{"formula": "amorphous Hf0.71Mg0.16Ti0.13Ox", "xc": "r2SCAN with HSE06's shift", "remark": "a learned potential made the glass", "computed Tauc-plot optical bandgap [eV]": 4.361, "refractive index at 633 nm": 2.099}
{"formula": "amorphous Se0.45Ge0.34As0.21", "xc": "r2SCAN+rVV10", "remark": "a learned potential made the glass; this method failed its lab check; its conductivities tend to be low", "thermal conductivity (Allen-Feldman, 300 K) [W/m-K]": 0.169, "thermal diffusivity (300 K) [mm²/s]": 0.120}